Formula & Symmetry & Method & Lowest optical phonon at the zone centre (negative if imaginary) [cm⁻¹] \\
\hline
Ni$_2$Pt & #139 & MACE-MPA-0 (machine-learned potential) & 125.0 \\